Calculated properties

Compound & Symmetry & Case & Method & Valence band maximum below the vacuum level [eV] \\
\hline
GeSiO4 & C2221 & (110) surface, 15.2 Å film & optB88-vdW & 8.4 \\
HfTiS$_2$Se$_2$ & Pm & sheet, 1 layer & PBE+D3(BJ) & 5.5 \\